Calculated properties

Calculations on CdMgRb₂F₆ (Fm3̄m) (ε_biax = -2% in the (001) plane) with PBEsol yield an energy relative to the unstrained structure of 5.614 meV/atom and an average in-plane normal stress (+ tensile, − compressive) of -3.058 GPa.
With r2SCAN, we obtain for CdSiO₃ (cadmium metasilicate) (P2₁/c) (+2% [010] uniaxial strain, lateral dimensions fixed) an energy relative to the unstrained structure of 3.449 meV/atom and an axial stress under uniaxial loading (tensile positive) of 4.205 GPa.
Calculations on monoclinic aluminum niobate (+1.6% [010] uniaxial strain, lateral dimensions fixed) with PBEsol yield an energy relative to the unstrained structure of 2.842 meV/atom and an axial stress under uniaxial loading (tensile positive) of 5.244 GPa.
With GAM, we obtain for Ga₃In₂As₂Sb₃ (R3m) (ε_biax = -0.8% in the (0001) plane) an energy relative to the unstrained structure of 1.329 meV/atom and an average in-plane normal stress (+ tensile, − compressive) of -0.740 GPa.
Calculations on WMg₃N₄ (C2/m) (under biaxial strain of +1% in the (001) plane, other dimensions fixed) with MACE-MPA-0 (machine-learned potential) yield an energy relative to the unstrained structure of 1.496 meV/atom and an average in-plane normal stress (+ tensile, − compressive) of 1.842 GPa.
Calculations on Ga₅P₃As₂ (C2) (ε_biax = -1% in the (010) plane) with CHGNet 0.3.0 (machine-learned potential) yield an energy relative to the unstrained structure of 0.740 meV/atom and an average in-plane normal stress (+ tensile, − compressive) of -0.514 GPa.
Calculations on Cs₂PoI₆ (Fm3̄m) (under biaxial strain of +4.5% in the (110) plane, other dimensions fixed) with PET-MAD-S 1.6 (machine-learned potential) yield an energy relative to the unstrained structure of 12.66 meV/atom and an average in-plane normal stress (+ tensile, − compressive) of 0.788 GPa.
Calculations on Cu₄Fe₃ (R3) (ε_biax = +3% in the (101̄0) plane) with PBEsol (remark: doubtful) yield an energy relative to the unstrained structure of 18.12 meV/atom.
Calculations on TaNb3Mo3Al (R3) (-0.75% biaxial strain in the (11-20) plane) with MACE-MPA-0 (machine-learned potential) yield an energy relative to the unstrained structure of 1.447 meV/atom and an average in-plane normal stress (+ tensile, − compressive) of -1.838 GPa.
With SevenNet-0 (machine-learned potential), we obtain for Ag₂BaGeSSe₃ (Cm) (-1.5% [100] uniaxial strain) an energy relative to the unstrained structure of 0.306 meV/atom and an axial stress under uniaxial loading (tensile positive) of -0.247 GPa.
With PET-OMat-S (machine-learned potential), we obtain for Mn8Sn (I4/mmm) (-1% uniaxial strain along [001]) an energy relative to the unstrained structure of 0.437 meV/atom and an axial stress under uniaxial loading (tensile positive) of -1.243 GPa.
Calculations on As₂S₃ (arsenic trisulfide) (P1̄) (+1% [010] uniaxial strain) with PET-MAD-S 1.6+D3(BJ) (machine-learned potential) yield an energy relative to the unstrained structure of 0.204 meV/atom and an axial stress under uniaxial loading (tensile positive) of 0.201 GPa.
With LDA, we obtain for NbTiO₄ (I4̄m2) (shear strain of +2.25% between the [100] and [001] directions) (remark: doubtful) an energy relative to the unstrained structure of 0.581 meV/atom and a τ of 0.714 GPa.
With r2SCAN, we obtain for SnTlSbBr₆ (P312) (under biaxial strain of -3.6% in the (0001) plane, other dimensions fixed) an energy relative to the unstrained structure of 14.89 meV/atom and an average in-plane normal stress (+ tensile, − compressive) of -1.822 GPa.
Calculations on Ti2CuAl2 (R3m) (-1% uniaxial strain along [0001]) with EAM (force field) yield an energy relative to the unstrained structure of 0.535 meV/atom and an axial stress under uniaxial loading (tensile positive) of -1.056 GPa.
Calculations on CrNi6Sn (P4/mmm) (-1% uniaxial strain along [001]) with PET-OMat-S (machine-learned potential) yield an energy relative to the unstrained structure of 0.518 meV/atom and an axial stress under uniaxial loading (tensile positive) of -1.355 GPa.